DFT results

| crystal | space group | method | result |
|---|---|---|---|
| Nb2GaNa2N5 | P3m1, trigonal | r2SCAN | density 5.19 g/cm³; energy above competing phases 53 meV/atom; cohesive energy 5.06 eV/atom |
| NiCuYS4 | P-1, triclinic | r2SCAN+rVV10 | formation energy -1.06 eV/atom |
| Fe6Mn2Ta(100) surface | Cmc21, orthorhombic | r2SCAN | surface energy 2.17 J/m2 |
| NbMg2N3 | Ama2, orthorhombic | r2SCAN | electronic permittivity by r2SCAN 4.30 |
| WVLaKO6(0001) surface | R-3, rhombohedral | r2SCAN | surface energy 1.26 J/m2 |
| WO3(01-12) surface | R3c, rhombohedral | r2SCAN+rVV10 | ionization energy 8.10 eV |
| LiFe2SbO6 | Cmc21 | r2SCAN+U | bulk modulus 162 GPa |
| HfFe2CdO6 | Pbcm, orthorhombic | r2SCAN+U | net magnetic moment 0.00 μB/atom |
| ScWCu2C | I4/mmm | r2SCAN | volume 13.3 Å³/atom |
| Cs3Mn3GaAsF9 | P2 | r2SCAN | net magnetic moment 0.00 μB/atom |
| Ni3VO5 | C2/m | r2SCAN+U | largest atomic moment 1.70 μB; magnetisation 0.06 T; lead of parallel spins over the best other order -58 meV per magnetic atom |
| BaCaSi | P-62m | r2SCAN | density 3.43 g/cm³; cohesive energy 3.41 eV/atom; states at Fermi level 0.014 per eV per atom |